formula  system  method  remark  result
the reaction SiH4* → SiH3* + H* on Si-terminated NbSi2(10-12) precovered with 7.8 CH3O per nm²  1.53 nm² cell  optB88-vdW//rev-vdW-DF2  not checked against measurements; the surface itself rearranges; an adsorbed state may be short-lived; it may split as it lands; the layer rearranges into a higher form than its reference, and a lower one may exist  reaction energy with each species adsorbed separately 0.35 eV
*MoF2 → *MoF + *F on Mo5Si3(110) (Si-terminated)  -  rev-vdW-DF2  this method puts whole depositions too far uphill  reaction energy with each species adsorbed separately -0.46 eV
β-Si3N4(0001) surface with 6.0 NH2 and 6.0 NH groups per nm²  etch step (*N)SiF3 + HF(g) + H2O(g) → *NH + H2O(g) + SiF4(g) (HF breaking the last Si-N back bond, with H2O as the proton's relay; once the site has reacted with 2 HF; the site also has a dative bond), surface area of 1.50 nm² per cell  RPBE//r2SCAN+rVV10  not checked against measurements; the reference surface relaxed to a lower form  ΔE (separated reactants → separated products) -1.05 eV; ΔE_rxn (separated reactants → adsorbed products, before desorption) -1.15 eV; total desorption energy of both gaseous products 0.10 eV
amorphous SiO2 with a surface OH density of 4.1 nm⁻²  reaction O-H* + O-Pd(hfac)* → (O)2Pd* + Hhfac (later ligand exchange; following O-H* + Pd(hfac)2 → O-Pd(hfac)* + Hhfac; the grafted Pd is bonded to one O and one OH of the surface), in-plane supercell area of 1.45 nm²  r2SCAN+rVV10  not checked against measurements; one patch of a glass that a learned potential made  reaction energy to separated products at the most favourable site found 2.89 eV
fluorine-assisted abstraction SiH4* + F* → SiH3* + HF* on Mo(321) precovered with 10.8 F per nm²  in-plane cell area 1.11 nm²  r2SCAN+rVV10//rev-vdW-DF2  not checked against measurements; the layer rearranges into a higher form than its reference, and a lower one may exist; an adsorbed state may be short-lived; it may split as it lands  reaction energy with each species adsorbed separately 0.57 eV
Al(CH3)2_ads + RhCl(CO)2_ads → Al(CH3)2Cl_ads + Rh(CO)2_ads over Rh(100)  -  RPBE//rev-vdW-DF2  this method puts whole depositions too far uphill  reaction energy with each species adsorbed separately -0.30 eV
RuH2(PF3)* → RuH2* + PF3* on Al/Ru-terminated RuAl(110)  -  rev-vdW-DF2  this method puts whole depositions too far uphill; a ligand is bound by another atom than usual  reaction energy with each species adsorbed separately -0.08 eV
the reaction CH3OH* → CH2OH* + H* on Ru(0001) precovered with 0.6 cymene per nm²  1.59 nm² cell, cymene: p-cymene  rev-vdW-DF2  not checked against measurements  reaction energy with each species adsorbed separately -0.24 eV
H-terminated Si(110) with one H per top-layer Si atom  etch step (*Si)(*SiH)SiBr2 + Br(g) → Si-Br-Si, with the radical bridging the two atoms whose bond has parted (Br• breaking the Si-Si chain bond; once the site has reacted with 1 HBr), surface area of 1.25 nm² per cell  HSE06-D3(BJ)//r2SCAN+rVV10  not checked against measurements; other bonds change too; without the halogen atom's spin-orbit coupling  energy of reaction, separated reactants to product -1.35 eV
the reaction SiCl3N(C(CH3)(NCH3))(CH3)* → SiCl2N(C(CH3)(NCH3))(CH3)* + Cl* on Co/Si-terminated CoSi2(110)  -  RPBE//rev-vdW-DF2  not checked against measurements; a lower, chelated state may have been missed  reaction energy with each species adsorbed separately -0.47 eV
the reaction Al(CH3)2Cl* → Al(CH3)2* + Cl* on Al-terminated Al3Ta(110) precovered with 17.2 Al per nm²  1.4 nm² cell  r2SCAN+rVV10//rev-vdW-DF2  this method puts whole depositions too far uphill  reaction energy with each species adsorbed separately -0.22 eV
CuCl(110) facet  ligand transfer Cl* + Zn(CH3)2 → CH3* + ZnCl(CH3), which hands CH3 to a top Cu atom (originally bonded to 3 Cl), surface area of 1.60 nm² per cell  ωB97M-V//r2SCAN+rVV10  not checked against measurements; the product has a lower form; the whole slab distorted, so it may not be the real surface  ΔE (separated reactants → separated products) 1.22 eV; energy change on desorption of the gaseous product 1.36 eV
AlH(CH3)(ads) → Al(CH3)(ads) + H(ads) on Al/Cu-terminated η2-CuAl(001) in the b < c < a axis setting  -  r2SCAN+rVV10//rev-vdW-DF2  this method puts whole depositions too far uphill  reaction energy with each species adsorbed separately 0.52 eV
formation of Ir(acac)2* + acac* from Ir(acac)3* on Ir(100)  acac: acetylacetonate  optB88-vdW//rev-vdW-DF2  this method puts whole depositions too far uphill  reaction energy with each species adsorbed separately -2.05 eV
the reaction Al(CH3)F* → Al(CH3)* + F* on Pt(111)  -  r2SCAN+rVV10//rev-vdW-DF2  this method puts whole depositions too far uphill; a bond is so stretched that an adsorbate may be little more than its pieces  reaction energy with each species adsorbed separately 1.98 eV
the reaction Al(CH3)F* → AlF* + CH3* on Al-terminated NiAl(100)  -  optB88-vdW//rev-vdW-DF2  this method puts whole depositions too far uphill  reaction energy with each species adsorbed separately -0.34 eV
reaction N2* → 2 N* on Al/Cu-terminated θ-CuAl2(101)  -  r2SCAN+rVV10//rev-vdW-DF2  not checked against measurements; the surface itself rearranges  reaction energy with each species adsorbed separately -2.51 eV
the reaction SiCl2N(CH3)2* → N(CH3)2* + SiCl2* on Ni/Si-terminated NiSi(010) (axes b < a < c)  -  r2SCAN+rVV10//rev-vdW-DF2  not checked against measurements  reaction energy with each species adsorbed separately -0.46 eV
the reaction SiBr* + H* → HBr* + Si* on Mo/Si-terminated tetragonal MoSi2(110)  -  optB88-vdW//rev-vdW-DF2  not checked against measurements  reaction energy with each species adsorbed separately 0.85 eV
otherwise clean InP(111)A-2×2  reaction H2(g) + Cl* → H* + HCl(g) (exchange with a surface group; the molecule's H atom bonds to the surface group's Cl atom, and the rest of the molecule stays on the surface) at a surface In atom, a neighbouring P bears H, 1.80 nm² cell  r2SCAN+rVV10  not checked against measurements  energy of the separated products relative to the separated reactants 1.33 eV
CH3NC(CH3)NCH2* dissociation to CH3NC(CH3)NCH* + H* at the (111) surface of copper  -  r2SCAN+rVV10//rev-vdW-DF2  not checked against measurements  reaction energy with each species adsorbed separately 0.44 eV
reaction Al(CH3CH(CH2)CH3)* → Al* + CH3CH(CH2)CH3* on Al-terminated D023-ZrAl3(110)  -  rev-vdW-DF2  this method puts whole depositions too far uphill  reaction energy with each species adsorbed separately 0.05 eV
As2Se3 in non-crystalline form  reaction As-As + H2 → As-H + H-As of one molecule with one As-As bond, minimum from a search over such bonds  r2SCAN+rVV10  this method missed its lab check on reaction energies; a learned potential made the glass  energy of reaction from the separated gas molecule and glass, negative when energetically favored 0.15 eV
Nb2O5 in non-crystalline form  reaction Nb-O + H2S → Nb-SH + H-O of one molecule with one Nb-O bond, one bond selected for low E_TS, r = 3.39 Å, CN(attacked Nb) = 5 O, CN(leaving O) = 2 Nb, θ(Nb–O–Nb) = 113° and 134° relative to the bond  rev-vdW-DF2 on r2SCAN+rVV10 geometries  the same calculation in r2SCAN+rVV10 missed its lab check on reaction energies; a learned potential made the glass; other bonds change too; the search is unsure in glasses with a metal; the attacked bond doesn't fully break; counted from a lower form of the glass  energy of reaction from the separated gas molecule and glass, negative when energetically favored -0.47 eV
reaction MeCpH* → (MeCp)* + H* on Si-terminated ZrSi2(021) (axes c < a < b)  MeCpH: 1-methylcyclopentadiene  RPBE//rev-vdW-DF2  not checked against measurements  reaction energy with each species adsorbed separately -0.29 eV
Ge(100)-(2×1) surface with every surface dimer terminated by one I per atom  etch step (*Ge)2(*GeI)GeI + Br(g) → (*Ge)2GeIBr + *GeI• (Br• breaking the Ge-Ge dimer bond), surface area of 1.28 nm² per cell  r2SCAN+rVV10  not checked against measurements; a ligand bridges two atoms, which the equation doesn't show; its electronic state is in doubt; without the halogen atom's spin-orbit coupling  energy of reaction, separated reactants to product -0.52 eV
CaMgSi2O6 in non-crystalline form  reaction Ca-O + NH3 → Ca-NH2 + H-O of one molecule with one Ca-O bond, typical Ca–O bond of 2.44 Å, with 5 O around the attacked Ca and 1 Si, 1 Mg and 2 Ca on the leaving O, at angles of 90°, 95° and 123° to the bond  r2SCAN+rVV10  this method missed its lab check on reaction energies; a learned potential made the glass; other bonds change too; the search is unsure in glasses with a metal  energy of reaction from the separated gas molecule and glass, negative when energetically favored 1.54 eV
(01-12) surface of α-AlF3 at its pentacoordinate site  ligand transfer F* + NbCl5 → Cl* + NbFCl4, which hands Cl to a top Al atom (originally bonded to 5 F), surface area of 1.92 nm² per cell  HSE06-D3(BJ)//r2SCAN+rVV10  not checked against measurements; the ligand ends on another atom  ΔE (separated reactants → separated products) 0.11 eV
step in which adsorbed BH3 and adsorbed Br react to give adsorbed BH2 and adsorbed HBr on W(110)  -  r2SCAN+rVV10//rev-vdW-DF2  not checked against measurements  reaction energy with each species adsorbed separately 2.41 eV
reaction HfHCp(NH)Cl* → HfHCp(NH)* + Cl* on Hf/N-terminated HfN(100)  -  r2SCAN+rVV10//rev-vdW-DF2  this method puts whole depositions too far uphill  reaction energy with each species adsorbed separately -0.04 eV
reaction Ir(C2H4)2(Cp)* → Ir(cyclo[CCHCHCHCH])(C2H4)2* + H* on Si-terminated IrSi(011) (axes b < a < c)  -  rev-vdW-DF2  this method puts whole depositions too far uphill; an adsorbate's ring lies on the surface, and has nearly left its metal  reaction energy with each species adsorbed separately -0.80 eV
InGaZnO4 in non-crystalline form  reaction In-O + H2 → In-H + H-O of one molecule with one In-O bond, one representative site: d(In–O) = 2.26 Å, attacked In neighbors 6 O, leaving O neighbors 2 Zn + 2 In, ∠In–O–X = 90°, 99°, 132° from this bond  r2SCAN+rVV10  this method missed its lab check on reaction energies; a learned potential made the glass; other bonds change too; the search is unsure in glasses with a metal; reducing the cations instead may be far more favourable  energy of reaction from the separated gas molecule and glass, negative when energetically favored 1.12 eV